Computed values

| Crystal | Symmetry | System | Functional | Remark | Result |
|---|---|---|---|---|---|
| 4H-SiC | P63mc | interstitial Au, 4H polytype, charge 0, spin 1/2, about C1 symmetry, nucleus: Si with 4 C at 1.81 to 1.90 Å, 2.69 Å from the atom with the most spin | HSE | this charge is never the stable one; the isotropic part lacks core polarization | isotropic part of the ²⁹Si hyperfine tensor -20.8 MHz; ²⁹Si dipolar hyperfine coupling T (A∥ = a_iso + 2T) -0.74 MHz |
| WC | P-6m2 | Be migration by the vacancy mechanism, on W's site, paired with a vacancy of W | optB86b-vdW on r2SCAN geometries | the same calculation in r2SCAN missed its lab check; may not be converged with the cell's size | activation energy of diffusion at a fixed vacancy concentration 2.42 eV |
| amorphous Al2O3 with 7.2×10¹⁴ OH/cm² | - | reaction O-H* + ZnEt2 → O-ZnEt* + C2H6 (first ligand exchange), 1.11 nm² cell | RPBE//r2SCAN+rVV10 | not checked against measurements; one patch of a glass that a learned potential made | energy of adsorption before reaction, with negative values for bound states 0.46 eV; energy of reaction between isolated reactants and isolated products -1.34 eV; energy of reaction from isolated reactants to isolated products, at the best site identified -1.39 eV; energy of the adsorbed products relative to the separated reactants, before desorption -0.94 eV; desorption energy of the gaseous product -0.40 eV |
| HZO (HfZrO4) | Pc | defect pair of W at the Hf position and the O self-interstitial, polar orthorhombic phase, Hf and Zr in alternate (001) planes, charge -1, spin 1/2, about C1 symmetry, nucleus: Zr with 7 O at 2.05 to 2.28 Å, 3.48 Å from the atom with the most spin | HSE | - | spin-up minus spin-down electron count in the atom's Voronoi cell 0.009 electrons; s-orbital spin population in the atom's PAW sphere 0.003 electrons; N_d↑ − N_d↓ in the atom's PAW sphere 0.006 electrons |
| a single Pd adatom on bare InAs(110) | - | - | GGA-PBEsol | the same calculation in r2SCAN+rVV10 missed its lab check on metal adatoms; the adatom is metastable, as it's lower once it enters or rearranges the surface; it lies within the top layers, so is no ordinary adatom | adsorption energy relative to the free atom (negative = bound) -3.917 eV |
| Cu2O | Pn-3m | Cl on O's site next to Zn on Cu's site, charge 0 | r²SCAN | - | average Bader charge of 2 Cu atoms 1.8 Å from the defect center 0.34 e; Bader charge on a single Cu atom at 2.4 Å from the defect centre 0.44 e; Bader charge on a single Cu atom at 3.3 Å from the defect centre 0.55 e; average Bader charge of 2 Cu atoms 3.4 Å from the defect center 0.56 e; Bader charge on a single Cu atom at 3.5 Å from the defect centre 0.56 e; Bader charge on a single O atom at 3.5 Å from the defect centre -1.14 e |
| beta-Si3N4 | P63/m | B on Si's site next to Ti on Si's site, in its lowest form at each charge | HSE | the supercell may bias an open shell's anisotropy; not checked against measurements | lowest eigenvalue of the elastic dipole tensor in charge state 0 (positive for lattice expansion) -3.7 eV; P_2 (q = 0), elastic dipole tensor eigenvalue with P_1 ≤ P_2 ≤ P_3 (positive for expansion) -2.9 eV; maximum eigenvalue of the elastic dipole tensor P_ij for q = 0 (positive = expansive) 4.5 eV |
| transition state of the gas-phase ligand exchange Pt(CH3)2(cod) + SiH2I2 → Pt(CH3)(cod)I + SiH2ICH3 | - | singlet path, step 1 of 2; cod: 1,5-cyclooctadiene | ωB97X-D3(BJ) | - | Si-C bond distance (bond that forms during the reaction) 2.95 Å; Si-C Mayer bond order (bond formed by the reaction) 0.08 |
| penetration of atomic phosphorus into the silicon-terminated (10-12) surface of TaSi2 | - | 1.0 P atoms/nm², from its most stable site up to 2.15 Å deep to that 2.15 to 4.3 Å deep | RPBE on rescaled rev-vdW-DF2 geometries | not checked against measurements; a host atom moved far off its site; metastable, as a structure with a displaced host atom lies over 1 eV lower; a lower route may have been missed; the saddle leads to a state with a displaced host atom; not the effective barrier, as the route passes a lower minimum that would trap the atom | energy of the saddle point relative to the starting site, without zero-point energy 1.28 eV |
| an O vacancy near the interface of HfO2 on In-terminated InP(001) | - | 2.1 Å into the amorphous HfO2 from interface 1, the upper cation-terminated (001) face of InP against HfO2, at a site bonded to 3 Hf, Fermi level at the VBM of InP, against O2 molecules | HISS | one site in one model; includes a wider rearrangement of the stack; not converged with the cell's size; a lower structure may be missing; not checked against measurements | E_f (q = +2) -1.21 eV |
| F-43m BP containing 6.7×10²⁰ cm⁻³ of C_B defects (1.56% of B sites) | - | periodic array of neutral dopants, at the undoped r2SCAN lattice, no spin-orbit coupling | HSE06 on r2SCAN geometries | not checked against measurements | E_V(doped) − E_V(undoped) with the host cores aligned -0.034 eV; fraction of spectral weight preserved at the valence band edge 99 %; C share of the VB edge 0.4 %; CBM shift upon doping, with host-core alignment -0.119 eV; spectral weight P_Km(k) of the conduction band edge state 82 %; fraction of the conduction band edge state on carbon 3.5 % |
| gaseous Sc(iPr)Cl2 | - | name: dichloro(isopropyl)scandium | G0W0@ωB97X-D3(BJ)//ωB97X-D3(BJ) | not checked against measurements | binding energy of occupied level 7, counted from the highest, with levels of like energy grouped 12.9 eV; binding energy of occupied level 8, counted from the highest, with levels of like energy grouped 14.4 eV; binding energy of occupied level 9, counted from the highest, with levels of like energy grouped 14.9 eV; binding energy of occupied level 10, counted from the highest, with levels of like energy grouped 15.8 eV; binding energy of occupied level 11, counted from the highest, with levels of like energy grouped 16.2 eV; binding energy of occupied level 12, counted from the highest, with levels of like energy grouped 19.4 eV |
| aminated monoclinic-phase HfO2(001) surface with 3.8 nm⁻² bridging NH2 plus 3.8 nm⁻² bridging OH | - | band of the bend of OH bonded to two Hf (the highest in wavenumber of 3 such; one mode per cell) at the reacting site after the step N-H* + HfCl4 → N-HfCl3* + HCl, 1.1 nm² cell | rev-vdW-DF2 | such values missed their lab check in r2SCAN+rVV10; the product may have lower forms | harmonic normal-mode frequency 1251 cm^-1 |
| amorphous In-Ga-O with In:Ga = 2:1 | - | H atom (neighbours Ga at 1.68 Å (which has 4 O), In at 1.90 Å (5 O); nearest O at 2.30 and 2.40 Å) at interstitial H (charge -1; as H on metal; nearest metals Ga at 1.7 Å, In at 1.9 Å, Ga at 3.0 Å, In at 3.2 Å and In at 3.4 Å) | HSE06 on r2SCAN geometries | such values missed their lab check, which had only other elements; a learned potential made the glass; the structure isn't a minimum in HSE06; usually not the lowest form at this charge | C_Q (e²qQ/h) of ²H 0.063 MHz; quadrupolar asymmetry parameter η_Q 0.40 |
| the aqueous cleavage of the Ge-O bond of Ge(OH)3-OGe(OH)3 (a cluster model of GeO2) by HF | - | 1 further explicit water, etchant at 1 mol/L, associative path | ωB97M-V/SMD//B3LYP-D4 | this method missed its lab check | electronic energy of the entrance-channel complex relative to the separated-reactant asymptote -41.4 kJ/mol; electronic energy of TS1 (Ge–F bond formation and H transfer) relative to the separated reactants -19.3 kJ/mol; electronic energy of the first intermediate (adduct) relative to the separated reactants -37.8 kJ/mol; electronic energy of TS2 (H transfer) relative to the separated reactants -37.2 kJ/mol; INT2 (adduct) electronic energy relative to infinitely separated reactants -57.9 kJ/mol; ΔE‡ of TS3 for 2 H transfers, measured from the separated reactants -18.4 kJ/mol |
| monoclinic GaAl7N8 | Cm | Re at the Al position, an ordered alloy, on the 4b site with 4 N neighbours at a mean 1.89 Å | r2SCAN with HSE06 band edges | such peaks were too low in GaN | luminescence peak if a centre of charge +2 captures an electron radiatively 2.15 eV |
| zinc blende GaN with Ca on 16.7% of the cation sites and Nb on 8.33% of the cation sites | - | stress-free, one quasi-random Ga36Ca8Nb4N48 cell | HSE06 on r2SCAN+rVV10 geometries | not checked against measurements | valence-band-edge shift from the wurtzite phase, referenced to the anions 0.48 eV; ΔCBM vs. wurtzite, anion alignment -0.33 eV |
| Co diffusion along the Σ19 (331)[1-10] symmetric tilt grain boundary in fcc Cu | - | - | RPBE | the same calculation in r2SCAN missed its lab check | diffusion activation energy along [1-10], including any defect formation 1.08 eV; diffusion activation energy along [11-6], including any defect formation 1.14 eV; change in diffusion activation energy from bulk to boundary (direction of lowest activation energy) -0.76 eV; activation energy in the easiest direction minus the bulk value, plus the segregation energy -0.76 eV |
| 2H-molybdenum disulfide | - | defect pair of C at the S position and Re at the Mo position, 2H polytype, at the measured lattice, charge -1, Cs symmetry, local vibrational mode: the 3rd highest of 3 | r²SCAN | - | ¹²C→¹³C isotope shift of the harmonic frequency for the defect's C atom -20.6 cm^-1 |
| exchange reaction ScHBr2(g) + BH3(g) → ScH2Br(g) + BH2Br(g) | - | - | collision-limit rate theory on CCSD(T)//ωB97X-D3(BJ) | not checked against measurements; no saddle was found, and the real rate may be far lower; the pair may be trapped as a complex | common logarithm of an upper bound on the second-order rate coefficient in cm³ molecule⁻¹ s⁻¹ at 100 °C in the infinite-pressure limit -29.0; common logarithm of an upper bound on the second-order rate coefficient in cm³ molecule⁻¹ s⁻¹ at 200 °C in the infinite-pressure limit -24.6; common logarithm of an upper bound on the second-order rate coefficient in cm³ molecule⁻¹ s⁻¹ at 300 °C in the infinite-pressure limit -21.7; common logarithm of an upper bound on the second-order rate coefficient in cm³ molecule⁻¹ s⁻¹ at 400 °C in the infinite-pressure limit -19.7 |
| zinc at a Σ5 (001) twist boundary in body-centered cubic molybdenum | - | 1.01 solute atoms per nm² | r²SCAN | this method missed its lab check | lowest segregation energy E_seg,min with respect to the most stable solute site in bulk Mo (negative if bound) -0.56 eV |
| amorphous In-Ga-Zn-O (In:Ga:Zn = 1:2:1) | - | Zn atom (bonded to 4 O; 3.71 Å from the defect) at an O vacancy (charge +2; the missing O was bonded to 2 Ga and 2 Zn; nearest metals Ga at 2.1 Å, Zn at 2.2 Å, Zn at 2.5 Å, Ga at 2.6 Å and Ga at 3.4 Å) | HSE06 on r2SCAN geometries | such values missed their lab check; a learned potential made the glass; the sign means little, as η is near 1 | ⁶⁷Zn quadrupolar coupling constant C_Q -16.9 MHz |
| amorphous In-Ga-Zn-O (In:Ga:Zn = 2:1:3) | - | Zn atom (with a share of the trapped electrons; neighbours O at 2.01, 2.05 and 2.17 Å; nearest metal In at 2.77 Å; 4.71 Å from the defect) at interstitial H (charge -1; as a hydroxyl; nearest metals Zn at 2.2 Å, In at 2.4 Å, In at 2.6 Å, Zn at 2.7 Å and Zn at 2.8 Å) | r²SCAN | not checked against measurements; a learned potential made the glass; it may ionize in a larger cell; metals trap two of the electrons, and in HSE06 such forms are almost never as stable as charge +1; without the cell's charged background, about 0.2 eV higher per unit of positive charge; with the core hole its sign may differ | initial-state Zn 1s binding energy relative to the average for zinc in the defect-free film 0.44 eV; ΔE_B(Zn 1s, initial state) with respect to the same site in the defect-free cell 0.39 eV |
| Cl/GaAs(110) at a coverage of 3.0 atoms/nm² on the initially bare surface | - | recoil ejection of GaCl from the surface, kick along the outward normal to the group GaCl as a whole with ligands that it shared with its neighbours, which has 3 Ga-As and 1 Cl-Ga bonds to the surface and whose Ga lies 1.91 Å below the highest atom, 1.35 nm² cell at 0 K, one trajectory after a recoil of 5.882 eV | r2SCAN molecular dynamics | - | magnetization integrated over the atomic spheres of the GaCl at 232.96 fs 0.00 μ_B |
| pristine (110) face of NiAl | - | ordered monolayer of the thiol C6H6S (R-SH → RS* + ½ H2, R = phenyl), 3.46 molecules per nm², 2 per cell | rev-vdW-DF2 | not checked against measurements | SAM formation energy per molecule vs the unfunctionalized surface and gas-phase precursor (negative if exothermic) -1.43 eV; ΔE_rxn per unit area (vs uncoated surface + gas, negative if exothermic) -5.0 eV/nm²; work function of the bare surface 4.91 eV |
| third transition state for Si–N bond cleavage by aqueous HF in the silicon nitride cluster model SiF3-NHSiH3 | - | 4 further explicit waters, etchant at 1 mol/L, associative path; at this point: Si-O forms | ωB97M-V/SMD//B3LYP-D4 | - | Si-N Wiberg bond order (bond to the leaving group) 0.48; q_IAO(central Si) 2.05 e; IAO partial charge of the leaving nitrogen atom -0.96 e; Wiberg index of the developing Si···O bond 0.05 |
| amorphous In-Ga-Zn-O (In:Ga:Zn = 2:1:1) | - | Ga atom (neighbours O at 1.83, 1.87 and 1.95 Å; H at 1.53 Å; nearest metal Zn at 2.78 Å; 1.53 Å from the defect) at an O vacancy with one H 3.1 Å away (charge -1; as H on metal; the missing O was bonded to 1 Ga and 2 Zn; the metals nearest to the vacant site are Zn at 1.6 Å, Ga at 1.6 Å, Zn at 2.2 Å, Zn at 2.6 Å and In at 3.3 Å) | r²SCAN | not checked against measurements; a learned potential made the glass; the structure isn't a minimum in HSE06; it may ionize in a larger cell; metals trap two of the electrons, and in HSE06 such forms are almost never as stable as charge +1; without the cell's charged background, about 0.2 eV higher per unit of positive charge; with the core hole its sign may differ | initial-state Ga 1s binding energy relative to the average for gallium in the defect-free film 0.33 eV; ΔE_B(Ga 1s, initial state) with respect to the same site in the defect-free cell 0.11 eV |
| SiO2(101) (α-cristobalite, 4.9 single silanols/nm²) | - | band of the Si-O stretch of OH bonded to Si (mixed with the bend of OH bonded to Si; motion of the slab's own bonds; the higher in wavenumber of 2 such; 2 modes per cell) at the reacting site after the step O-H* + Hf(MeCp)2Me(OMe) → O-Hf(MeCp)2Me* + MeOH, 1.6 nm² cell | rev-vdW-DF2 | the product may have lower forms | average length of the stretching bonds 1.636 Å |
| monoclinic ZrO2 | P21/c | C on O's site next to Sr on Zr's site, charge +1, spin 1/2, on the O site with 3 Zr at a mean 2.09 Å, about C1 symmetry, nucleus: O with 4 Zr at 2.13 to 2.28 Å, 3.09 Å from the atom with the most spin | r2SCAN on HSE06 geometries | this charge is never the stable one; in a test radical the isotropic part was over 25% off the all-electron value | isotropic ¹⁷O hyperfine constant A_iso -7.51 MHz; ¹⁷O dipolar hyperfine coupling T (A∥ = a_iso + 2T) -4.55 MHz |
| layered hexagonal (held flat) AlN with Mg on 25% of the cation sites and Zr on 25% of the cation sites, with the dopants confined to every second basal plane | - | stress-free, Al24Mg12Zr12N48 cell | GGA-PBEsol | not checked against measurements | lattice constant a 3.503 Å; unit-cell parameter c 4.375 Å |
| ordered inverse spinel zinc orthostannate | P4122 | Zr at the Zn position, on the 4a site with 6 O neighbours at a mean 2.13 Å | DD-RSH-CAM + a hydrogenic model with r2SCAN's band mass | less sure for a partly filled d or f shell; the host's gap may be too wide | charge-state transition level (2+/+) referenced to the VBM 4.67 eV; charge-state transition level (2+/+) under the CBM 0.11 eV; charge-state transition level (+/0) referenced to the VBM 4.75 eV; charge-state transition level (+/0) under the CBM 0.03 eV |
| short-circuited W(110)/Pca2_1-Hf0.5Zr0.5O2(001)/W(110) heterostructure | - | 8 cation planes thick, ordered alloy, bcc W strained to fit the film, abrupt single-domain model, polarization counted from cubic fluorite, with Ta in place of the metal of the electrode's first plane at its top interface | TASK on r2SCAN+rVV10 geometries | not checked against measurements | average electron barrier of the two contacts, poled up minus poled down -0.27 eV |